{"compound": "AcInSe₂", "space_group": "I4₁/amd", "method": "optB86b-vdW", "density [g/cm³]": 6.41, "energy above competing phases [meV/atom]": 105}
{"compound": "K₂O₉Se₂V", "space_group": "Cc", "method": "DFT-r2SCAN", "density [g/cm³]": 3.64, "energy above competing phases [meV/atom]": 29, "cohesive energy [eV/atom]": 4.18}
{"compound": "ordered Ge₀.₂₅Si₀.₇₅", "space_group": "C222₁", "method": "DFT-r2SCAN", "density [g/cm³]": 3.14, "energy above competing phases [meV/atom]": 6, "cohesive energy [eV/atom]": 4.47}
{"compound": "MgO₄Pt₃", "space_group": "Cmmm", "method": "DFT-r2SCAN", "density [g/cm³]": 11.03, "energy above competing phases [meV/atom]": 133, "cohesive energy [eV/atom]": 4.78}